BaSrC3 [Cm], N_{C} / a hydrogen-like model (on r²SCAN+rVV10's band mass) (remark: a hydrogen-like estimate) / dopant donor ionisation energy from the conduction-band edge 0.03 eV / ionisation energy of the defect's deepest level with respect to the closer band edge 0.03 eV